Computed values

AM05 run on Na3Li3H4At2 in C222 (remark: doubtful: it includes the strain energy of another functional's geometry) finished: mixing energy relative to Na3H2At and Li3H2At in the I4/mmm structure = 4.465 meV per atom